Formula & Symmetry & Method & Remark & Energy of mixing from Ba2MgB2S6 and Sr2MgB2S6 in the C2/m structure [meV/atom] \\
\hline
BaSrMgB2S6 & Cm & DFT-HSE06 & doubtful: it includes the strain energy of another functional's geometry & 2.510 \\